DFT results

diamond cubic Si, Cu(Si) | HSE06 | minimum Cu–Si interatomic distance in charge state +1: 2.30 Å | off-center displacement of Cu (charge state +1): 0.17 Å | minimum Cu–Si interatomic distance in charge state 0: 2.27 Å | off-center displacement of Cu (charge state 0): 0.12 Å | minimum Cu–Si interatomic distance in charge state -1: 2.26 Å | off-center displacement of Cu (charge state -1): 0.07 Å
ZnO (P63mc) with Ga on 2.08% of the Zn sites (8.8×10²⁰ cm⁻³), periodic array of neutral dopants, at the undoped r2SCAN lattice, no spin-orbit coupling | LAK on r2SCAN geometries (remark: not checked against measurements) | Fermi level relative to the conduction band minimum: 1.023 eV
OH-terminated amorphous HfO2 (6.7 OH nm⁻²), reaction O-H* + HfCp2Me2 → O-Hf(C5H5)Me2* + CpH (HfCp2Me2 = bis(cyclopentadienyl)dimethylhafnium) at a full inhibitor layer of trimethoxy(propyl)silane (bound by Si(nPr)(OMe)3 + H* → SiC5H13O2* + CH4O; 2.5 per nm²), less one molecule per cell,, simulation cell cross-section 1.19 nm² | HSE06-D3(BJ)//r2SCAN+rVV10 (remark: not checked against measurements; one patch of a glass that a learned potential made) | adsorbed-product state energy with respect to the isolated reactants: -0.08 eV | reaction energy from the separated reactants to the separated products: 0.17 eV
elementary step SiH3SiH2SiH2* + * → SiH3SiH2* + SiH2* on Si-terminated CoSi2(111) | harmonic transition-state theory on r2SCAN+rVV10//rev-vdW-DF2 (remark: the same calculation in rev-vdW-DF2 missed its lab check on barriers; a pose with a barely broken bond is lower) | log10 of the forward rate constant in s⁻¹ at 200 °C: 10.7 | log10 of the forward rate constant in s⁻¹ at 300 °C: 11.0 | log10 of the forward rate constant in s⁻¹ at 400 °C: 11.2
AlEt3 adsorbed on bare α-Al2O3(0001), adsorbed as the whole molecule, 0.73 per square nanometre | r2SCAN+rVV10 (remark: at best metastable, as a reacted form is lower in r2SCAN+rVV10) | minimum Al_ads–Al_surf bond length: 2.81 Å | shortest C-Al bond length between adsorbate and surface: 2.04 Å | shortest Al-O bond length between adsorbate and surface: 1.87 Å | largest change in aluminum-carbon bond length on adsorption: 0.327 Å | largest change in carbon-hydrogen bond length on adsorption: 0.026 Å | maximum change in C–C bond length upon adsorption: 0.010 Å
zinc-blende BP (F-43m), interstitial As, charge -1 | r2SCAN + T-matrix (remark: not checked against measurements) | resonance frequency for phonon scattering: 4.0 THz
reaction TaH2(Cp)* → TaH2* + (Cp)* on Si-terminated TaSi2(10-12) | RPBE//rev-vdW-DF2 (remark: this method puts whole depositions too far uphill; the surface itself rearranges) | ΔE_r (each adsorbed species calculated separately): 2.09 eV
monoclinic ZrO2, Ge(Zr), charge state +1, total spin 1/2, approximate point group C1 | DD-PBE0 on HSE06 geometries | sum of Ge atomic spin populations: 0.00 electrons | sum of O atomic spin populations: 1.04 electrons | sum of Zr atomic spin populations: -0.04 electrons
2-cation-layer free-standing (0001) slab of hexagonal wurtzite AlN (P63mc), (2×2) cell, F⁻(ads) on the + face, H⁺(ads) on the − face, 3 of each per 33 Å² | r2SCAN+rVV10 (remark: not checked against measurements; sensitive to the arrangement of H; the k-mesh can miss a band edge) | ionization energy (IE) of the surface toward which the polarization points: 8.71 eV | ionisation energy I of the surface with negative bound charge: 4.30 eV | electron affinity of the positive polar surface: 5.29 eV | EA (negative polar face): 0.88 eV | calculated band gap (counting any surface states): 3.42 eV
the gas-phase protolysis MoCl4 + CH3OH → Mo(CH3O)Cl3 + HCl | ωB97M-V//ωB97X-D3(BJ) (remark: this method missed its lab check on transition metals' reaction enthalpies) | Δ_rH(298 K): 8.7 kJ mol⁻¹ | ΔG_r at 1 bar and 100 °C: 7.1 kJ mol⁻¹ | ΔG_r at 1 bar and 200 °C: 7.1 kJ mol⁻¹ | ΔG_r at 1 bar and 300 °C: 7.0 kJ mol⁻¹ | ΔG_r at 1 bar and 400 °C: 6.8 kJ mol⁻¹
Sn-doped InAs (F-43m, 2.8×10²⁰ cm⁻³, 1.56% of In sites substituted), periodically arranged neutral impurities, cell dimensions from r2SCAN+rVV10 for the undoped crystal, no spin-orbit interaction | r2SCAN (remark: not checked against measurements) | Fermi-surface band velocity as a fraction of the undoped band's, corrected for folding by the dopant superlattice: 0.95 | Bloch spectral weight of the unfolded band at the Fermi level E_F: 89 % | proportion of the band's wavefunction weight on Sn sites at E = E_F: 6.7 % | replaced-atom character of the undoped band at the Fermi surface: 1.0 %
wurtzite GaN, N(Ga), charge -1, spin 1/2, about Cs symmetry, nucleus: Ga with 4 N at 1.86 to 1.97 Å, 3.45 Å from the atom with the most spin | DD-PBE0 on HSE06 geometries (remark: the isotropic part lacks core polarization) | ⁶⁹Ga isotropic hyperfine coupling: -9.22 MHz | axial hyperfine coupling constant b of ⁶⁹Ga (with A∥ = a + 2b): 0.50 MHz
α-cristobalite SiO2(101) with 4.9 F per nm², reaction Si* + F* + H2O(g) → Si(OH)* + HF(g) at a top Si atom (originally bonded to 3 O and 1 F), 1.63 nm² cell | HSE06-D3(BJ)//r2SCAN+rVV10 (remark: not checked against measurements) | reaction energy for uptake of the ligand: 0.31 eV
gaseous RhF2⁻, triplet, anion of: rhodium difluoride | ωB97X-D3(BJ) | energy of zero-point vibrations: 0.077 eV
amorphous In-Ga-Zn oxide (In:Ga:Zn = 2:1:2), O atom (neighbours Zn at 1.96 Å (which has 3 O), In at 2.16 Å (6 O), In at 2.16 Å (5 O), In at 2.31 Å (6 O); 3.15 Å from the defect) at an O vacancy (charge +1; the missing O was bonded to 1 In and 3 Zn; nearest metals Zn at 1.5 Å, Zn at 2.1 Å, In at 2.5 Å, Zn at 3.5 Å and Ga at 3.6 Å) | LAK on r2SCAN geometries (remark: not checked against measurements; a learned potential made the glass; it may ionize in a larger cell; this form is never the stable one in HSE06) | ¹⁷O Fermi contact term: -29.8 MHz | smallest-magnitude ¹⁷O A-tensor principal component: -24.4 MHz | ¹⁷O hyperfine principal value (intermediate in magnitude): -24.5 MHz | principal ¹⁷O hyperfine coupling constant of largest magnitude: -40.6 MHz
dissociation of adsorbed SiBr2CH3 into SiBrCH3* and Br* on Si-terminated t-WSi2(112) (tetragonal) | harmonic transition-state theory on RPBE//rev-vdW-DF2 (remark: no saddle, as the path falls straight to the products) | log10 of the forward rate constant in s⁻¹ at 200 °C: 4.6 | log10 of the forward rate constant in s⁻¹ at 300 °C: 5.9 | log10 of the forward rate constant in s⁻¹ at 400 °C: 6.9 | log10 of the reverse rate coefficient in s⁻¹ per surface site at 300 °C, for unit coverages of the reacting species: 3.6